Calculated properties

HSE06 on r2SCAN geometries predicts that an O atom (bonded to 1 In and 2 Ga; 2.93 Å from the defect) at an O vacancy (charge +2; the missing O was bonded to 1 In and 2 Ga; nearest metals In at 2.4 Å, Ga at 2.5 Å, Ga at 2.6 Å, Ga at 2.8 Å and Ga at 3.2 Å) in amorphous ternary oxide containing indium and gallium in a mole ratio of 1 to 2 (remark: such values missed their lab check; a learned potential made the glass; includes a lasting rearrangement of the glass) has a ¹⁷O quadrupole coupling C_Q (eQV_zz/h) of 5.50 MHz.

HSE06 on r2SCAN geometries gives an O atom (bonded to 4 Zn; 2.82 Å from the defect) at an O vacancy with one H 3.7 Å away (charge -1; as H on metal; the missing O was bonded to 1 Ga and 3 Zn; the metals nearest to the vacant site are Ga at 1.3 Å, Ga at 1.7 Å, Zn at 2.3 Å, Zn at 3.3 Å and Zn at 3.4 Å) in amorphous In-Ga-Zn oxide (In:Ga:Zn = 1:3:6) (remark: such values missed their lab check; a learned potential made the glass; metals trap two of the electrons, and in HSE06 such forms are almost never as stable as charge +1) a ¹⁷O quadrupole coupling C_Q (eQV_zz/h) of 1.67 MHz.

LAK on r2SCAN geometries gives an O atom (bonded to 1 In, 1 Ga and 1 Zn; 3.74 Å from the defect) at interstitial H (charge +1; as a hydroxyl; nearest metals Zn at 2.3 Å, Zn at 2.4 Å, Ga at 2.4 Å, Ga at 2.5 Å and In at 3.0 Å) in amorphous In-Ga-Zn oxide (In:Ga:Zn = 2:3:1) (remark: such values missed their lab check; a learned potential made the glass) a ¹⁷O quadrupole coupling C_Q (eQV_zz/h) of 4.94 MHz.

DFT-r2SCAN predicts that an O atom (bonded to 4 In; 3.89 Å from the defect) at interstitial H (charge -1; as H on metal; nearest metals In at 1.8 Å, In at 1.9 Å, In at 2.7 Å, In at 3.0 Å and Zn at 3.2 Å) in a-InGaZnO (In:Ga:Zn = 3:2:1) (remark: such values missed their lab check; a learned potential made the glass; usually not the lowest form at this charge) has a ¹⁷O quadrupole coupling C_Q (eQV_zz/h) of 2.09 MHz and an electric field gradient asymmetry parameter of 0.22.

HSE06 on r2SCAN geometries predicts that an O atom (bonded to 2 In and 2 Zn; 3.45 Å from the defect) at an O vacancy (charge +2; the missing O was bonded to 3 In and 1 Zn; nearest metals In at 2.3 Å, Zn at 2.4 Å, In at 2.7 Å, In at 2.8 Å and In at 3.0 Å) in amorphous In-Zn oxide (In:Zn = 2:1) (remark: such values missed their lab check; a learned potential made the glass; includes a lasting rearrangement of the glass) has a ¹⁷O quadrupole coupling C_Q (eQV_zz/h) of -2.78 MHz.

HSE06 on r2SCAN geometries gives an O atom (bonded to 2 In and 1 Ga; 3.62 Å from the defect) at interstitial H (charge +1; as a hydroxyl; nearest metals Ga at 2.3 Å, Zn at 2.4 Å, Zn at 2.4 Å, Ga at 2.7 Å and Zn at 2.7 Å) in a-InGaZnO (In:Ga:Zn = 1:3:2) (remark: such values missed their lab check; a learned potential made the glass) a ¹⁷O quadrupole coupling C_Q (eQV_zz/h) of 3.98 MHz.

LAK on r2SCAN geometries gives an O atom (bonded to 2 Ga and 1 Zn; 2.54 Å from the defect) at an O vacancy holding one H (charge -1; as H on metal; the missing O was bonded to 3 Ga and 1 Zn; nearest metals Ga at 1.5 Å, Ga at 1.8 Å, Zn at 2.2 Å, Ga at 2.4 Å and Zn at 3.4 Å) in a-InGaZnO (In:Ga:Zn = 1:4:1) (remark: such values missed their lab check; a learned potential made the glass; it may ionize in a larger cell; metals trap two of the electrons, and in HSE06 such forms are almost never as stable as charge +1) a ¹⁷O quadrupole coupling C_Q (eQV_zz/h) of 5.37 MHz.

DFT-r2SCAN predicts that an O atom (bonded to 1 Ga and 3 Zn; 3.12 Å from the defect) at an O vacancy (charge 0; the missing O was bonded to 1 In and 3 Zn; nearest metals Zn at 1.5 Å, Zn at 1.6 Å, Zn at 1.6 Å, In at 2.4 Å and Zn at 3.6 Å) in amorphous In-Ga-Zn oxide (In:Ga:Zn = 1:1:4) (remark: such values missed their lab check; a learned potential made the glass) has a ¹⁷O quadrupole coupling C_Q (eQV_zz/h) of -2.26 MHz and an electric field gradient asymmetry parameter of 0.84.

LAK on r2SCAN geometries gives an O atom (bonded to 2 In and 1 Ga; 3.16 Å from the defect) at an O vacancy (charge 0; the missing O was bonded to 1 In and 2 Ga; nearest metals Ga at 1.7 Å, Ga at 2.0 Å, In at 2.4 Å, In at 2.9 Å and Ga at 3.7 Å) in amorphous In-Ga oxide (In:Ga = 2:1) (remark: such values missed their lab check; a learned potential made the glass; it may ionize in a larger cell) a ¹⁷O quadrupole coupling C_Q (eQV_zz/h) of 3.70 MHz.

DFT-r2SCAN gives an O atom (bonded to 1 In and 2 Ga at 1.83 to 2.25 Å) in amorphous ternary oxide containing indium and gallium in a mole ratio of 1 to 5 (defect-free quenched configuration #6) (remark: such values missed their lab check; a learned potential made the glass) a ¹⁷O quadrupole coupling C_Q (eQV_zz/h) of -5.02 MHz and an electric field gradient asymmetry parameter of 0.76.

HSE06 on r2SCAN geometries predicts that an O atom (bonded to 4 In; 3.49 Å from the defect) at an O vacancy holding two H (charge 0; as two H on metals; the missing O was bonded to 4 In; nearest metals In at 2.1 Å, In at 2.2 Å, In at 2.4 Å, In at 2.9 Å and In at 3.9 Å) in amorphous In2O3 (remark: such values missed their lab check; a learned potential made the glass) has a ¹⁷O quadrupole coupling C_Q (eQV_zz/h) of 2.81 MHz.

LAK on r2SCAN geometries gives an O atom (bonded to 2 Ga and 1 Zn; 2.49 Å from the defect) at interstitial H (charge -1; as H on metal; nearest metals Ga at 1.5 Å, Zn at 2.1 Å, Ga at 2.7 Å, Zn at 2.9 Å and Ga at 3.1 Å) in amorphous ternary oxide containing gallium and zinc in a mole ratio of 1 to 1 (remark: such values missed their lab check; a learned potential made the glass; usually not the lowest form at this charge) a ¹⁷O quadrupole coupling C_Q (eQV_zz/h) of 4.89 MHz.

DFT-r2SCAN predicts that an O atom (bonded to 2 In and 2 Zn; 3.36 Å from the defect) at interstitial H (charge +1; as a hydroxyl; nearest metals Zn at 2.5 Å, Zn at 2.5 Å, In at 2.7 Å, In at 2.7 Å and In at 2.7 Å) in a-InGaZnO (In:Ga:Zn = 1:1:2) (remark: such values missed their lab check; a learned potential made the glass; includes a lasting rearrangement of the glass) has a ¹⁷O quadrupole coupling C_Q (eQV_zz/h) of -3.14 MHz and an electric field gradient asymmetry parameter of 0.67.

DFT-r2SCAN predicts that an O atom (bonded to 2 In, 1 Ga and 1 Zn; 2.88 Å from the defect) at interstitial H (charge -1; as H on metal; nearest metals Ga at 1.6 Å, In at 2.1 Å, In at 2.9 Å, Zn at 3.4 Å and Ga at 3.7 Å) in a-InGaZnO (In:Ga:Zn = 2:1:3) (remark: such values missed their lab check; a learned potential made the glass; usually not the lowest form at this charge; includes a lasting rearrangement of the glass) has a ¹⁷O quadrupole coupling C_Q (eQV_zz/h) of -2.47 MHz and an electric field gradient asymmetry parameter of 0.46.

LAK on r2SCAN geometries gives an O atom (bonded to 3 In; 3.80 Å from the defect) at an O vacancy holding one H (charge +1; as H on metal; the missing O was bonded to 1 In, 1 Ga and 1 Zn; nearest metals Ga at 1.8 Å, Zn at 2.0 Å, In at 2.2 Å, In at 3.3 Å and In at 3.7 Å) in a-InGaZnO (In:Ga:Zn = 10:1:1) (remark: such values missed their lab check; a learned potential made the glass; the structure isn't a minimum in HSE06) a ¹⁷O quadrupole coupling C_Q (eQV_zz/h) of 3.88 MHz.

LAK on r2SCAN geometries gives an O atom (bonded to 2 Ga and 1 Zn; 3.09 Å from the defect) at an O vacancy holding two H (charge +2; as one H on metal and a hydroxyl; the missing O was bonded to 2 Ga and 1 Zn; nearest metals Ga at 1.7 Å, Zn at 2.0 Å, Ga at 2.5 Å, Zn at 2.9 Å and Ga at 3.1 Å) in amorphous ternary oxide containing gallium and zinc in a mole ratio of 2 to 1 (remark: such values missed their lab check; a learned potential made the glass; includes a lasting rearrangement of the glass) a ¹⁷O quadrupole coupling C_Q (eQV_zz/h) of 5.03 MHz.

HSE06 on r2SCAN geometries predicts that an O atom (bonded to 4 Zn; 3.01 Å from the defect) at an O vacancy (charge +2; the missing O was bonded to 1 Ga and 3 Zn; nearest metals Zn at 2.1 Å, Ga at 2.3 Å, Zn at 2.5 Å, Zn at 2.7 Å and Zn at 2.9 Å) in amorphous ternary oxide containing gallium and zinc in a mole ratio of 1 to 2 (remark: such values missed their lab check; a learned potential made the glass; includes a lasting rearrangement of the glass) has a ¹⁷O quadrupole coupling C_Q (eQV_zz/h) of -1.87 MHz.

HSE06 on r2SCAN geometries predicts that an O atom (bonded to 4 Ga at 1.89 to 2.17 Å) in amorphous ternary oxide containing indium and gallium in a mole ratio of 1 to 1 (defect-free quenched configuration #5) (remark: such values missed their lab check; a learned potential made the glass) has a ¹⁷O quadrupole coupling C_Q (eQV_zz/h) of 3.19 MHz.

LAK on r2SCAN geometries predicts that an O atom (bonded to 1 In and 2 Ga; 2.84 Å from the defect) at an O vacancy with one H 3.9 Å away (charge -1; as H on metal; the missing O was bonded to 1 In, 2 Ga and 1 Zn; the metals nearest to the vacant site are Ga at 1.8 Å, In at 2.0 Å, In at 2.2 Å, Zn at 2.5 Å and In at 3.2 Å) in amorphous In-Ga-Zn oxide (In:Ga:Zn = 1:2:1) (remark: such values missed their lab check; a learned potential made the glass; the structure isn't a minimum in HSE06; metals trap two of the electrons, and in HSE06 such forms are almost never as stable as charge +1) has a ¹⁷O quadrupole coupling C_Q (eQV_zz/h) of 4.69 MHz.

DFT-r2SCAN gives an O atom (bonded to 4 In; 3.34 Å from the defect) at interstitial H (charge +1; as a hydroxyl; nearest metals In at 2.5 Å, In at 2.7 Å, In at 2.9 Å, In at 3.2 Å and In at 3.3 Å) in amorphous In-Ga oxide (In:Ga = 3:1) (remark: such values missed their lab check; a learned potential made the glass) a ¹⁷O quadrupole coupling C_Q (eQV_zz/h) of 3.29 MHz and an electric field gradient asymmetry parameter of 0.38.

HSE06 on r2SCAN geometries predicts that an O atom (bonded to 3 In and 1 Zn; 3.54 Å from the defect) at interstitial H (charge +1; as a hydroxyl; nearest metals In at 2.5 Å, Ga at 2.5 Å, In at 2.6 Å, In at 2.7 Å and Zn at 2.8 Å) in amorphous In-Ga-Zn oxide (In:Ga:Zn = 3:1:2) (remark: such values missed their lab check; a learned potential made the glass) has a ¹⁷O quadrupole coupling C_Q (eQV_zz/h) of -2.69 MHz.

DFT-r2SCAN gives an O atom (bonded to 3 Ga; 2.59 Å from the defect) at an O vacancy holding two H (charge +2; as one H on metal and a hydroxyl; the missing O was bonded to 3 Ga; nearest metals Ga at 1.9 Å, Ga at 2.3 Å, Ga at 2.5 Å, Ga at 2.7 Å and Ga at 2.9 Å) in amorphous Ga2O3 (remark: such values missed their lab check; a learned potential made the glass) a ¹⁷O quadrupole coupling C_Q (eQV_zz/h) of 4.84 MHz and an electric field gradient asymmetry parameter of 0.14.

HSE06 on r2SCAN geometries gives an O atom (bonded to 2 Ga and 1 Zn at 1.81 to 2.03 Å) in amorphous ternary oxide containing gallium and zinc in a mole ratio of 5 to 1 (defect-free quenched configuration #3) (remark: such values missed their lab check; a learned potential made the glass) a ¹⁷O quadrupole coupling C_Q (eQV_zz/h) of 4.57 MHz.

LAK on r2SCAN geometries predicts that an O atom (bonded to 3 In and 1 Ga; 2.65 Å from the defect) at an O vacancy with one H 2.2 Å away (charge -1; as H on metal; the missing O was bonded to 4 In; the metals nearest to the vacant site are In at 1.8 Å, In at 2.0 Å, In at 2.4 Å, In at 2.6 Å and In at 3.7 Å) in amorphous In-Ga-Zn oxide (In:Ga:Zn = 3:1:1) (remark: such values missed their lab check; a learned potential made the glass; it may ionize in a larger cell; metals trap two of the electrons, and in HSE06 such forms are almost never as stable as charge +1; the sign means little, as η is near 1) has a ¹⁷O quadrupole coupling C_Q (eQV_zz/h) of 2.36 MHz.

HSE06 on r2SCAN geometries gives an O atom (bonded to 1 In, 1 Ga and 1 Zn; 3.18 Å from the defect) at an O vacancy (charge 0; the missing O was bonded to 1 In, 1 Ga and 1 Zn; nearest metals Ga at 1.7 Å, Zn at 1.9 Å, In at 2.4 Å, Zn at 3.0 Å and Zn at 3.5 Å) in a-InGaZnO (In:Ga:Zn = 4:2:3) (remark: such values missed their lab check; a learned potential made the glass) a ¹⁷O quadrupole coupling C_Q (eQV_zz/h) of 5.05 MHz.

DFT-r2SCAN gives an O atom (bonded to 4 In at 2.18 to 2.28 Å) (the lower in coupling of 2 such) in amorphous ternary oxide containing indium and zinc in a mole ratio of 5 to 1 (defect-free quenched configuration #6) (remark: such values missed their lab check; a learned potential made the glass) a ¹⁷O quadrupole coupling C_Q (eQV_zz/h) of -2.84 MHz and an electric field gradient asymmetry parameter of 0.40.

DFT-r2SCAN predicts that an O atom (bonded to 2 In and 1 Ga; 3.47 Å from the defect) at an O vacancy holding one H (charge +1; as H on metal; the missing O was bonded to 1 In, 1 Ga and 1 Zn; nearest metals Ga at 1.7 Å, In at 2.3 Å, Zn at 2.4 Å, In at 3.3 Å and Zn at 3.3 Å) in amorphous In-Ga-Zn oxide (In:Ga:Zn = 2:1:2) (remark: such values missed their lab check; a learned potential made the glass) has a ¹⁷O quadrupole coupling C_Q (eQV_zz/h) of 4.62 MHz and an electric field gradient asymmetry parameter of 0.80.

LAK on r2SCAN geometries predicts that an O atom (bonded to 4 Zn; 3.34 Å from the defect) at an O vacancy with one H 2.2 Å away (charge -1; as H on metal; the missing O was bonded to 2 In and 1 Zn; the metals nearest to the vacant site are Zn at 1.7 Å, In at 1.7 Å, In at 1.9 Å, Zn at 3.1 Å and Zn at 3.5 Å) in amorphous ternary oxide containing indium and zinc in a mole ratio of 1 to 1 (remark: such values missed their lab check; a learned potential made the glass; it may ionize in a larger cell; metals trap two of the electrons, and in HSE06 such forms are almost never as stable as charge +1) has a ¹⁷O quadrupole coupling C_Q (eQV_zz/h) of 1.56 MHz.

DFT-r2SCAN predicts that an O atom (bonded to 2 In and 2 Zn; 2.85 Å from the defect) (the lower in coupling of 2 such) at an O vacancy with two H 4.1 and 4.2 Å away (charge 0; as two H on metals; the missing O was bonded to 4 In; the metals nearest to the vacant site are In at 2.3 Å, In at 2.6 Å, In at 2.6 Å, In at 2.8 Å and Zn at 3.0 Å) in amorphous In-Zn oxide (In:Zn = 1:2) (remark: such values missed their lab check; a learned potential made the glass) has a ¹⁷O quadrupole coupling C_Q (eQV_zz/h) of 2.23 MHz and an electric field gradient asymmetry parameter of 0.37.

DFT-r2SCAN gives an O atom (bonded to 2 Ga and 2 Zn; 2.94 Å from the defect) at interstitial H (charge +1; as a hydroxyl; nearest metals Zn at 2.5 Å, Zn at 2.5 Å, Ga at 2.7 Å, Zn at 2.9 Å and Zn at 3.3 Å) in amorphous Ga-Zn oxide (Ga:Zn = 1:5) (remark: such values missed their lab check; a learned potential made the glass; the sign means little, as η is near 1) a ¹⁷O quadrupole coupling C_Q (eQV_zz/h) of 2.71 MHz and an electric field gradient asymmetry parameter of 0.93.